HSE06 gives ordered Zr0.5Ti0.5Cl4 (space group P2, monoclinic) a theoretical band gap of 3.71 eV.